The (110) surface of Mg3TiNi4 (P4/mmm) (8.4 Å film) was studied in HISS, where its density of states N(E) averaged over approximately EF ± 0.2 eV equals 0.421 states/eV per atom.
Within DFT (LDA), anatase titanium dioxide is found to have an E_f of -3.4 eV/atom. As measured, TiO2 (I41/amd) has a formation enthalpy of -940 kJ/mol (anatase, 298 K).
BaRuIrGe2 (#119) was studied in DFT (PBEsol), where its E_f equals -0.6 eV/atom.
Within HSE06+D3(BJ), P substituting for Se (next to 3 Ti) in TiSn2S2Se4 (P-3m1) (1 in 16) is found to have a calculated widest gap in the density of states around EF of 0.438 eV and a calculated gap between the highest occupied and lowest unoccupied levels of 0.000 eV.
Within DFT (r2SCAN), a neutral Ba vacancy in BaIrP (P213) (48-atom cell, from the pure elements) is found to have a formation energy E_f of 3.6 eV.
Ti4MoIr3 (#69) was studied in DFT (r2SCAN), where its atomic volume equals 15 A^3/atom.
Within DFT (PBEsol), the La3Pt3Ni (100) surface (#44) (d_slab = 6.0 Å) is found to have a density of states N(E) averaged over approximately EF ± 0.2 eV of 0.879 states/eV per atom.
Molybdenum at the tungsten position (Mo_W) in WAlO4 (#65) (1/4 substitution) was studied in WC (remark: doubtful: it includes the strain energy of another functional's geometry), where its ΔE_sub equals 0.4 eV.
Within hybrid DFT (HSE06), the Ta4N5 (100) surface (#87) (d_slab = 3.4 Å) is found to have a density of states N(E) averaged over approximately EF ± 0.2 eV of 0.211 states/eV per atom.
Within EV93, arsenic at the selenium position (As_Se) in SrLaAgSSe2 (#63) (1/12 substitution) (remark: doubtful) is found to have a total spin moment per cell of 0.333 μ_B and a largest local spin magnetic moment μ_spin of 0.094 μ_B.
Within PET-MAD-S 1.6 (machine-learned potential), Cd5SSe2Te2 (#8) is found to have a lowest zone-centre optic mode frequency (negative when imaginary) of 31.38 cm^-1.
the orthorhombic CsO4I (001) surface (#62) (d_slab = 14.4 Å) was studied in HSE03+SOC, where its calculated electronic band gap equals 4.6 eV.